Calculated properties

Calculations on the first TS of Si-N bond scission by H₃PO₄ in aqueous solution (Si(NH₂)₂(OH)-NH₂ cluster model of silicon nitride) (3 further explicit waters, etchant at 1 mol/L, associative path; at this point: Si-O forms and H transfer) with B3LYP-D4/C-PCM yield a Si(central)–N(leaving) bond length of 1.687 Å, a magnitude of the imaginary vibrational frequency of 107 cm-1, a d(Si–O) of the forming bond of 2.434 Å and an angle between the forming bond and the leaving-group bond of 80 deg. Calculations on the second transition state in the aqueous cleavage of the Si-N bond of SiH-NH at a corner of the cage Si4(NH)6, whose other corners bear H (a cluster model of silicon nitride) by acid hydrolysis with H3O⁺ (3 further explicit waters, etchant at 1 mol/L, associative path; at this point: Si-N breaks and H transfer) with B3LYP-D4/C-PCM yield a Si(central)–N(leaving) bond length of 2.449 Å and a magnitude of the imaginary vibrational frequency of 137 cm-1.